Simulation summary

| Crystal | Space group | Case | Functional | Remark | Calculated direct band gap [eV] |
|---|---|---|---|---|---|
| Mg6S5Se(010) surface | C2/m | 16.6 Å film | HSE06 | - | 2.639 |
| La2CoAlO6 | R-3 | - | r²SCAN+rVV10 | - | 1.782 |
| NaHClBr(010) surface | Cm | 6.6 Å film | HSE06 | - | 5.413 |
| CdAs2 | P21/c | - | HSE06 | - | 0.655 |
| BaIrO5 | P-1 | (010) surface, 11.6 Å film | HSE06 | doubtful | 0.427 |
| LiN3(11-20) surface | R-3m | 4.9 Å film | WC | - | 3.600 |
| BaInTaO5 | C2/c | - | HSE06 | - | 4.279 |
| CaPb2Te3 | P-3m1 | (11-20) surface, 11.3 Å film | HISS | - | 1.391 |